First-principles data

r²SCAN gives monoclinic ordered Sr$_{0.5}$Ca$_{0.5}$AlSiO$_4$F (C2, #5) (-0.75% biaxial strain in the (010) plane) a V/N of 11 Å³/atom.
GGA-PBEsol predicts that monoclinic Al2 As4 Sr3 (C2/c, #15) (at 1 GPa) (remark: doubtful) has a static relative permittivity of 17.
HISS+SOC gives In4GaAl3As8 (I-4m2) (on the lattice of In4GaAl3Sb8) (remark: doubtful: the gap is so narrow that the bands may be crossed or inverted) a theoretical E$_g$ (direct) of 0.119 eV.
GGA-PBEsol gives ScYN2 (Pmmn) a G$_{VRH}$ of 138.7 GPa, a Young's modulus E in the Hill approximation of 334.0 GPa, a Poisson's ratio (Voigt–Reuss–Hill average) of 0.204, an aggregate compressional wave velocity V$_P$ of 8.409 km/s, a transverse wave speed c$_T$ in a polycrystalline solid of 5.130 km/s and an elastic Debye temperature θ$_D$ of 722.1 K.